PbSn2S2Se in P21, neutral Se-on-S antisite, 24-atom cell, from the pure elements | HSE06 (remark: doubtful: it includes the strain energy of another functional's geometry) | energy of formation 0.0 eV
ZrIr$_2$Cu in P4/mmm, no. 123, neutral interstitial carbon atom, 32-atom cell, from the pure elements | r2SCAN (remark: doubtful) | energy of formation 0.0 eV
La$_4$Ga$_3$Sn in Pmm2, no. 25, neutral tin vacancy, 32-atom cell, from the pure elements | PBEsol | energy of formation 2.8 eV
K$_2$PdNiH$_6$ in P-3m1, no. 164, neutral potassium self-interstitial, 30-atom cell, from the pure elements | HSE06 (remark: doubtful: it includes the strain energy of another functional's geometry) | energy of formation 1.0 eV
CoGa4Al in I4/mcm, neutral Al-on-Co antisite, 24-atom cell, from the pure elements | r2SCAN | energy of formation 1.9 eV
Ni7Zn in Fm-3m, neutral O interstitial, 32-atom cell, Ni-rich | PBEsol | energy of formation 0.2 eV
germanium selenide in Cm, no. 8, neutral selenium vacancy (4-fold site), 30-atom cell, Ge-rich | HSE06 (remark: doubtful: it includes the strain energy of another functional's geometry) | energy of formation 1.7 eV
Cr$_5$Ir in P4/mmm, no. 123, neutral chromium vacancy (13-fold site), 24-atom cell, Cr-rich | PBEsol | energy of formation 1.3 eV
ordered In$_{2.5}$Ga$_{0.5}$S$_4$ in I-4, no. 82, neutral indium vacancy (6-fold site), 28-atom cell, from the pure elements | MACE-MPA-0 (machine-learned potential) | energy of formation 0.1 eV
TiNbGe in P-62m, no. 189, neutral germanium vacancy (6-fold site), 27-atom cell, from the pure elements | r2SCAN | energy of formation 2.3 eV
Ti$_2$NbMo$_5$ in I4/mmm, no. 139, neutral molybdenum-on-niobium antisite defect, 32-atom cell, from the pure elements | HSE06 (remark: doubtful: it includes the strain energy of another functional's geometry) | energy of formation -0.1 eV
Li$_2$HgSiSe$_4$ in I-42m, no. 121, neutral mercury-on-silicon antisite defect, 32-atom cell, from the pure elements | r2SCAN | energy of formation 3.4 eV
Co$_3$Te$_4$ in R-3m, no. 166, neutral tellurium vacancy (site 2 of 2), 28-atom cell, Co-rich | PET-OMat-S (machine-learned potential) (remark: doubtful: it includes the strain energy of another functional's geometry) | energy of formation 1.4 eV
ordered Hf$_{0.75}$Ti$_{0.25}$Bi in Pmmn, no. 59, neutral hafnium vacancy (next to 5 Bi, 3 Hf and 1 Ti), 32-atom cell, from the pure elements | r2SCAN+D3(BJ) | energy of formation 2.3 eV
In$_6$AlSb$_7$ in I-4m2, no. 119, neutral indium vacancy (site 3 of 3), 28-atom cell, from the pure elements | AM05 (remark: doubtful: it includes the strain energy of another functional's geometry) | energy of formation 2.6 eV
Mo$_2$AsS$_2$ in P-1, no. 2, neutral sulfur-on-arsenic antisite defect, 30-atom cell, from the pure elements | PET-OMAD-S (machine-learned potential) | energy of formation -0.5 eV